Calculations on BaSrZrTiO6 (space group F-43m) (+4.5% uniaxial strain along [001], other dimensions held) with rev-vdW-DF2 yield an electron band mass of 0.63 m_0.